DFT results

1. ordered Mg0.5Zn0.5KH2F [I4/mmm]: MS-PBEl (remark: doubtful: the cell and its end members may not have kept one structure) E_mix (ref. MgK2ZnF6 and MgK2ZnH6, both Fm-3m) -15.43 meV per atom
2. Ra2SrS3 [Immm]: r2SCAN relative permittivity εr (electronic contribution, averaged over directions) 4.295, direction-averaged n(0) 2.072
3. Al3NPAs [P3m1]: HSE06 calculated smallest valence-to-conduction band gap at the same k-point 0.204 eV
4. CdI2-type silicon disulfide, external pressure of 3 GPa: HSE06+D3(BJ) calculated smallest valence-to-conduction band gap at the same k-point 2.882 eV